[r2SCAN] BeHg3TeS3 (R3m, #160), -2.4% strain along [1-100], no Poisson relaxation: elastic strain energy = 3.501 meV/atom, σ_uniaxial (tensile > 0) = -1.911 GPa
[PBEsol] Sc2N (P-3m1, #164): electrical resistivity at 300 K = 30.8 μΩ-cm
[PET-MAD-S 1.6 (machine-learned potential)] AgIn2PSe2 (I-4m2, #119), (001) plane strained biaxially by +1%: atomic volume = 27.4 Å^3/atom
[PET-OMAD-S (machine-learned potential)] WV2 (Fd-3m): polycrystalline longitudinal sound velocity = 5.443 km s⁻¹, transverse sound velocity v_t of the polycrystalline aggregate = 2.690 km s⁻¹, elastic-constant Debye temperature T_D = 375.3 K
[PBEsol] Nb2RuNi (P4/mmm, #123): lowest optical phonon frequency at Γ (imaginary shown as negative) = 129.7 cm-1
[AM05] TaTiRu10 (Imm2, #44): N(E) within ~0.4 eV of E_F = 1.052 states/eV per atom
[PBEsol] Cs4AuLiAs2 (C2/m): bulk modulus K = 17 GPa
[MACE-MPA-0 (machine-learned potential)] Cs3RbAu2Sb2 (Pm, #6): Hill-averaged shear modulus G_H = 4.38 GPa, aggregate Young's modulus Y (VRH) = 11.89 GPa, Poisson's ratio (Hill) = 0.356, polycrystalline longitudinal sound velocity = 1.884 km s⁻¹, transverse sound velocity v_t of the polycrystalline aggregate = 0.892 km s⁻¹, elastic-constant Debye temperature T_D = 85.79 K
[PBEsol+DMFT] V3PtS3Se5 (P3m1, #156): largest paramagnetic-state d-shell local moment at long times = 0.791 μB, max. d-shell μ_inst = 1.939 μB, mass enhancement factor = 1.712
[MACE-MPA-0 (machine-learned potential)] SmIr2Si2 (I4/mmm, #139): formation enthalpy = -1.08 eV per atom
[rVV10] SnHfV2S8 (P2/m, #10), cell parameters taken from SnHfNb2S8: magnetization M = 0.14 μB/atom
[r2SCAN] ZrNbAs (I4/mmm), on the lattice of ZrNbSb: avg. NN distance r_NN = 2.909 Å, average distance from the As site to its 9 nearest neighbors = 2.925 Å
[PBEsol+SOC] TiRuNiAl (F-43m), on the lattice of TiFeNiAl: N(E) within ~0.2 eV of E_F = 0.704 states/eV per atom, highest spin moment of any atom = 0.000 μB
[LAK] BePd2 (I4/mmm, #139): formation enthalpy = -0.39 eV per atom
[PBEsol] Ga2Al2NP3 (C2, #5): electron band mass = 0.21 mₑ
[LAK] HgMg4Se4Te (Imm2, #44): electron band mass = 0.25 mₑ
[r2SCAN] AgZnVS3O (P1, #1): polycrystalline longitudinal sound velocity = 3.522 km s⁻¹, transverse sound velocity v_t of the polycrystalline aggregate = 1.945 km s⁻¹, elastic-constant Debye temperature T_D = 233.8 K
[r2SCAN] NaSbSe2 (R-3m, #166) (remark: without LO-TO splitting): highest phonon wavenumber at q = 0 (without LO–TO splitting) = 193 cm-1
[r2SCAN] Ba2SrBr6 (P-62m, #189): atomic volume = 32.7 Å^3/atom
[DD-RSH-CAM] KRbNa2ZrTe4 (P2, #3): calculated bandgap = 3.59 eV
[SevenNet-0 (machine-learned potential)] ZrNbAlC (P6_3mc, #186): bulk modulus K = 131 GPa
[r2SCAN] BeLi2SnS4 (I-4, #82): density ρ = 2.840 g/cc, avg. NN distance r_NN = 2.237 Å, unit-cell edge length a = 5.562 Å, length of lattice vector c = 10.20 Å, average distance from the Li site to its 4 nearest neighbors = 2.433 Å
[r2SCAN] BaSrMo2O8 (Pm, #6), ε_biax = +1.6% in the (100) plane, all other strains zero: elastic strain energy = 2.766 meV/atom, mean in-plane stress (negative in compression) = 1.633 GPa
[PET-OMAD-S (machine-learned potential)] 2H-AgAlO2, (0001) plane strained biaxially by +1%: orientation-averaged phonon thermal conductivity at 300 K = 34.03 W/mK, lattice thermal conductivity perpendicular to the c axis at 300 K = 36.07 W/mK, c-axis lattice thermal conductivity at 300 K = 29.97 W/mK, isotropic average of the lattice thermal conductivity tensor at 300 K in the absence of isotopic disorder = 34.41 W/mK
[r2SCAN] Cs2HfBr4I2 (I4/mmm, #139): atomic volume = 40.0 Å^3/atom
[HSE06] Ti3AuN (Pm-3m, #221), ε_biax = +3% in the (001) plane, all other strains zero: magnetization M = 0.27 μB/atom
[HSE06] scheelite-type SrWO4: atomic volume = 14.8 Å^3/atom
[HISS+SOC] Ti3AsN2 (P6_3/mmc, #194): N(E) within ~0.4 eV of E_F = 0.414 states/eV per atom
[HSE06] Rb2Li2GeO4 (C2/m): calculated bandgap = 4.34 eV
[LDA] NbRhSi (F-43m, #216) (remark: without LO-TO splitting): highest phonon wavenumber at q = 0 (without LO–TO splitting) = 298 cm-1
[optB88-vdW] HfNb2WN4 (Pmm2) (remark: doubtful: it includes the strain energy of another functional's geometry): formation enthalpy = -1.31 eV per atom
[HSE06+BSE] scheelite-type CaWO4, under uniaxial strain of +3% in the [001] direction: E_b (lowest direct exciton) = 1.561 eV, lowest bright exciton energy = 4.647 eV, index of refraction at 589 nm (excitons included) = 2.006; vs experimental value: unstrained CaWO4 (I41/a): refractive index = 1.92 (at 430 nm)